- clean Co(0001), surface Co atom (bonded to 9 Co, and to O of the adsorbate; 0.3 Å above the adsorbate-free surface's top heavy atom) beside intact adsorbed N2O, 1.19 nm⁻² coverage: RPBE ΔSCF on r2SCAN+rVV10 geometries (remark: its calibration, in a metal, may not carry over; at best metastable, as a reacted form is lower; about the mean of a spin-split line) Co 2p3/2 binding energy (referenced to the Fermi level, calibrated to one measured line) 778.23 eV
- clean CoSi2(111) with the surface stacking sequence Si/Co/Si, surface Co atom (bonded to 7 Si, and to Ga of the adsorbate; 0.5 Å below the adsorbate-free surface's top heavy atom) beside intact adsorbed GaCl3, 0.91 nm⁻² coverage: RPBE ΔSCF on r2SCAN+rVV10 geometries (remark: its lab check passed, but had no case like this; partly dissociated, with a bond stretched by over 18%; its calibration, in a metal, may not carry over; at best metastable, as a reacted form is lower) Co 2p3/2 binding energy (referenced to the Fermi level, calibrated to one measured line) 778.70 eV